First-principles data

| crystal | space group | theory | minimum first-shell coordination distance d_min of Hf [Å] | first-shell Hf bond distance (max.) [Å] |
|---|---|---|---|---|
| SnHfS₄ | C2/m | PBE+D3(BJ) | 2.537 | 2.586 |
| Hf5NbC6 | C2/m | DFT-r2SCAN | 2.300 | 2.328 |